Simulation summary

| Compound | Space group | Case | Functional | Calculated smallest direct gap [eV] |
|---|---|---|---|---|
| orthorhombic SrMg2CrN4 (strontium magnesium chromium nitride) | Pmn2_1, #31 | (110)-oriented surface, 8.8 Å thick | PBEsol | 1.762 |
| hexagonal Li2ZnSi (lithium zinc silicide) | P6_3/mmc, #194 | (0001)-oriented surface, 4.1 Å thick | HISS | 0.454 |